Formula	Symmetry	System	Functional	Remark	Result
SrTiNb2O8	C2/m	-	HSE06	-	density 3.919 g/cm³; mean distance to the nearest neighbour 1.892 Å; lattice constant a 9.061 Å; lattice constant b 5.864 Å; lattice constant c 7.166 Å; β of the conventional cell 89.37 °
LiTlRuH6	P312	-	HSE06	-	calculated band gap 1.87 eV
SnInLi6	P-6m2	-	PBEsol	-	volume 18.1 Å³/atom
V3N2	R-3c	-	PBEsol+DMFT	-	calculated band gap 0.00 eV
V3Ta2HfC6	P4mm	-	PBEsol	without LO-TO splitting	highest zone-center phonon frequency 753 cm-1
SnLiNO	R3m	-	LDA	-	calculated band gap 0.89 eV
ordered VCoSi0.25Ge0.75	P-43m	P = 8 GPa	HSE06	-	calculated band gap 1.58 eV
TlCs4Cl5	I4	-1.2% uniaxial strain parallel to [100]	r2SCAN	-	calculated band gap 4.66 eV